Q: What does DFT (r2SCAN) give for monoclinic PdAu2Zn6 [C2/m]?
A: The electron occupation of the 4d subshell per palladium atom is 9.6, the band center ε_4d − EF of occupied Pd states is -3.63 eV, the electron occupation of the 5d subshell per gold atom is 9.8, the band center ε_5d − EF of occupied Au states is -5.31 eV, the electron occupation of the 3d subshell per zinc atom is 10 and the band center ε_3d − EF of occupied Zn states is -7.88 eV.

Task: estimate the DFT (r2SCAN) result for La3Si4 [Immm].
Answer: 5d-projected local density of states at the Fermi level per eV per lanthanum atom 0.65, 4f-projected local density of states at the Fermi level per eV per lanthanum atom 0.11 and 3p-projected local density of states at the Fermi level per eV per silicon atom 0.25